Calculated properties

According to r2SCAN, SrZn2F6 (space group C2/m) (+2.4% biaxial strain in the (001) plane, other dimensions held) has a lowest optical phonon at the zone centre (negative if imaginary) of 77.05 cm⁻¹, a mean electronic relative permittivity of 2.121 and a long-wavelength refractive index (mean over directions) of 1.456.
According to r2SCAN, Mn3CdN (space group Pm-3m) (remark: not the ground state) has a lowest optical phonon at the zone centre (negative if imaginary) of 155.8 cm⁻¹.
At the PBEsol level, MnFe2 (space group Cmcm, #63) (+2.4% biaxial strain in the (100) plane, other dimensions held) shows a lowest optical phonon at the zone centre (negative if imaginary) of 158.2 cm⁻¹.
At the optPBE-vdW level, TiTa2Mo3 (space group P4/mmm, #123) shows a lowest optical phonon at the zone centre (negative if imaginary) of 60.17 cm⁻¹.
At the PBEsol level, YSH (space group P63/mmc, #194) (+2% biaxial strain in the (11-20) plane) shows a lowest optical phonon at the zone centre (negative if imaginary) of 119.8 cm⁻¹.
At the SevenNet-l3i5 (machine-learned potential) level, LaPdAg2 (space group R3m) (on the lattice of LaPdCu2) shows a lowest optical phonon at the zone centre (negative if imaginary) of 93.24 cm⁻¹.
At the r2SCAN level, Pb3CdS2Se2 (space group R-3m, #166) shows a lowest optical phonon at the zone centre (negative if imaginary) of 37.70 cm⁻¹.
At the PET-MAD-S 1.6 (machine-learned potential) level, In6P5As (space group C222, #21) shows a lowest optical phonon at the zone centre (negative if imaginary) of 60.41 cm⁻¹, a mean lattice thermal conductivity at 300 K of 36.24 W/(m K) and a mean lattice thermal conductivity at 300 K with a single isotope of each element of 36.39 W/(m K).